- CaCu2O3 in Pmmn, orthorhombic, Nb(Ca), 1-in-8 replacement: hybrid DFT (HSE06) electronic density of states near the Fermi level (within about 0.4 eV) 0.183 states/eV per atom
- Nb3Zn in Pm-3n, cubic, Zn(Nb)^{0}, simulation box of 32 atoms: HISS electronic density of states near the Fermi level (within about 0.4 eV) 0.830 states/eV per atom
- Ca3Ru4Ge4 in I-43m, cubic, Vac(Ru)^{0}, simulation box of 44 atoms: DFT (r2SCAN) electronic density of states near the Fermi level (within about 0.4 eV) 0.471 states/eV per atom
- ZrS (zirconium monosulfide) in P4/nmm, tetragonal, Ir(Zr), 1-in-16 replacement: DFT (r2SCAN) (remark: doubtful: the cells may differ in a second way, such as a distortion that only some of them made, so their differences needn't come from the stated change) electronic density of states near the Fermi level (within about 0.4 eV) 0.485 states/eV per atom
- La3Rh4Ga2 in C2/m, monoclinic, Vac(Rh)^{0} (next to 3 Ga, 4 La and 3 Rh), simulation box of 27 atoms: DFT (r2SCAN) electronic density of states near the Fermi level (within about 0.4 eV) 0.618 states/eV per atom
- MgLaPd2 in R-3m, rhombohedral: DFT (PBEsol) electronic density of states near the Fermi level (within about 0.4 eV) 0.473 states/eV per atom
- LaCoNi in P-6m2, hexagonal, Co(La)^{0}, simulation box of 24 atoms: hybrid DFT (HSE06) electronic density of states near the Fermi level (within about 0.4 eV) 0.402 states/eV per atom, spin polarisation near the Fermi level -7.08 %, M_tot per cell 18.8 Bohr magnetons, max. atomic spin moment m_s 2.151 Bohr magnetons
- Hf2WGa2 in P4/mbm: DFT (LDA) electronic density of states near the Fermi level (within about 0.4 eV) 0.570 states/eV per atom